Q: What does rev-vdW-DF2 give for SiBr adsorbed on Mo(110)?
A: The nearest surface Mo distance from adsorbate Si is 2.45 angstrom and the Si–Br bond distance in the adsorbate is 2.24 angstrom.

Task: estimate the rev-vdW-DF2 result for SiHCl2 adsorbed on the Si-terminated (10-11) surface of hexagonal MoSi2 (remark: some starts fell apart, so it may be short-lived).
Answer: nearest surface Mo distance from adsorbate Si 2.57 angstrom, shortest adsorbate-surface Si-Si bond length 2.89 angstrom, max. Cl-Si bond length (adsorbate) 2.15 angstrom and Si–H bond distance in the adsorbate 1.52 angstrom

Q: What does rev-vdW-DF2 give for SiH3Cl* on Si-terminated Mo5Si3(110)?
A: The nearest surface Mo distance from adsorbate Si is 2.52 angstrom, the nearest surface Mo distance from adsorbate H is 1.78 angstrom, the max. Si-H bond length (adsorbate) is 1.74 angstrom and the Si–Cl bond distance in the adsorbate is 2.10 angstrom.

Q: What does rev-vdW-DF2 give for SiH2Cl* on Si-terminated Mo3Si(110)?
A: The nearest surface Mo distance from adsorbate Si is 2.51 angstrom, the shortest adsorbate-surface Si-Si bond length is 2.73 angstrom, the nearest surface Mo distance from adsorbate H is 1.85 angstrom, the max. Si-H bond length (adsorbate) is 1.69 angstrom and the Si–Cl bond distance in the adsorbate is 2.15 angstrom.